First-principles data

Formula; Symmetry; Functional; Remark; Excess enthalpy over a mechanical mixture of I4 Ca₄GeSe₅ and I4 Ca₄GeTe₅ [meV/atom]
Ca4GeTeSe4; I4/m; vdW-DF3-opt2; doubtful: it includes the strain energy of another functional's geometry; 5.862